CsLiHfTe3 (space group Cmcm) by DFT-r2SCAN => net moment 0.00 μB per atom
Au2CaGe2 (space group I4/mmm, no. 139) by DFT-r2SCAN => net moment 0.00 μB per atom